Computed values

We ran DFT-r2SCAN on a Ga atom (bonded to 4 O; 2.58 Å from the defect) at an O vacancy holding two H (charge +2; as one H on metal and a hydroxyl; the missing O was bonded to 2 In, 1 Ga and 1 Zn; nearest metals In at 2.0 Å, Zn at 2.1 Å, Ga at 2.3 Å, In at 2.8 Å and Zn at 3.2 Å) in amorphous InGaZnO4 (remark: such values missed their lab check; a learned potential made the glass; the sign means little, as η is near 1) and found that its quadrupole coupling C_Q of ⁷¹Ga is -19.0 MHz and its field-gradient asymmetry η is 0.97.